First-principles data

VO2 in Pa-3, on the lattice of SnO2
functional: SOGGA11
magnetic moment per atom: 0.33 μB/atom

strontium nickel tungstate in I4/m, No. 87, -2% uniaxial strain parallel to [001]
functional: mBJ
magnetic moment per atom: 0.20 μB/atom

Co3Fe in P63/mmc, No. 194
functional: HISS
magnetic moment per atom: 2.32 μB/atom

MnPt5 in P4/mmm, No. 123
functional: LDA (VWN)
remark: not the ground state
magnetic moment per atom: 0.62 μB/atom